La3FeBr3 (P2_1/m) | r2SCAN+rVV10 | formation energy -1.31 eV/atom
Ag5Au3S4 (P1) | r2SCAN | ρ 7.69 g/cm³ | energy above the convex hull of competing phases 35 meV/atom | crystal binding energy relative to isolated atoms 3.14 eV/atom
Ti47In16Sn (Cm) | r2SCAN | V/N 18.4 Å^3/atom
Gd2Hg (I4/mmm) | r2SCAN | formation energy -0.42 eV/atom
AlCl3 (C2/m) | r2SCAN+rVV10 | ρ 2.51 g/cm³ | energy above the convex hull of competing phases -531 meV/atom | crystal binding energy relative to isolated atoms 3.78 eV/atom [measured: density = 2.44 g/cm³ (given as relative density), cohesive energy = 1395.6 kJ/mol (298 K, standard enthalpy of atomisation)]
CaLaGa3OS6 (Cmm2) | r2SCAN | calculated energy gap 2.98 eV
LN-type ZnSnO3 | the study of doping limits (r2SCAN+rVV10, against HSE06's band edges) | Fermi-level limit for hole doping, measured upward from the top of the valence band 1.75 eV | n-type pinning energy below the CBM -0.787 eV
Ni7CrO16 (P-3m1) | r2SCAN+U+rVV10 (remark: the magnetic order is undecided) | largest local moment 1.68 μB | saturation magnetisation μ_0M_s 0.10 T | energy gain of the FM state over the most stable alternative spin configuration 0.0 meV per magnetic atom
HoFeAl (Amm2) | r2SCAN (remark: 4f moments left out) | net magnetization 0.24 μB/atom [measured: HoFeAl (MgZn2 type, P63/mmc): saturation moment per atom = 2.7 μB]
Ag16Cu8PtO4(PO4)7 (P1) | r2SCAN | V/N 12.8 Å^3/atom
BaCaAlF7 (P2/c) | r2SCAN+rVV10 | net magnetization 0.00 μB/atom
thortveitite (Sc2Si2O7) (C2/m) | HSE06 | calculated E_g^dir 6.57 eV | ρ 3.39 g/cm³ | energy above the convex hull of competing phases -26 meV/atom [measured: density = 3.3 g/cm³ (thortveitite)]
BaCa2O3 (P-3m1) | the study of doping limits (r2SCAN, against HSE06's band edges) | n-type pinning energy below the CBM 0.19 eV | Fermi-level limit for hole doping, measured upward from the top of the valence band 0.33 eV
BaSn2S3 (P2_1/m), H in an interstitial position | r2SCAN+rVV10, against HSE06's band edges | energy separation between the deepest defect level and the nearest band edge 0.81 eV | donor ionization energy 0.81 eV | acceptor ionization energy 1.04 eV | formation energy of H_i⁺ at the VBM 0.61 eV
RuCuBe2 (P4/mmm) | r2SCAN | formation energy -0.30 eV/atom
CoBe3 (Immm) | r2SCAN | formation energy -0.23 eV/atom
(2 2 1) Ba5Ga6O14 surface (Cmc2_1) | r2SCAN (remark: perhaps lowered by a distortion) | E_surf 0.86 J/m²
(10-12) BaTa2O6 surface (P-31m) | r2SCAN | E_surf 0.72 J/m²
Cs4RhO5 (I4), neutral O vacancy, O-rich | r2SCAN | ΔE_f 0.76 eV
Li4FeNbW2O12 (P1) | HSE06 | calculated band gap including spin-orbit coupling 3.68 eV
cubic As4O6 | PBE0 | bandgap calculated with the PBE0 hybrid functional 6.15 eV [measured: band gap = 4.0 eV (senarmontite type)]
Fe9Ti3O16 (P-1) | r2SCAN+U | largest local moment 3.75 μB | saturation magnetisation μ_0M_s 0.08 T | energy gain of the FM state over the most stable alternative spin configuration -76 meV per magnetic atom
Bi2O2Se (I4/mmm) | HSE06 | calculated E_g^dir 2.20 eV | calculated band gap including spin-orbit coupling 0.86 eV
BeAl2SiN4 (I-42m) | HSE06 | V/N 9.4 Å^3/atom